bare Si(100), with buckled dimers (p(2×2)) versus amorphous SiO2 with 4.1 OH per nm², initial uptake of B2H6 with no inhibitor, precursor at 10 Pa; transition-state theory on r²SCAN+rVV10 (no better than guessing on published processes) (remark: this method missed its lab check on sticking probabilities; first steps on ideal surfaces, not a film's selectivity; one patch of a glass that a learned potential made; the slab has a lower form; this approach missed its lab check on selectivity; uptake on bare Si may be too low); Δlog₁₀(uptake rate) at 400 °C (bare Si minus SiO2): 6.0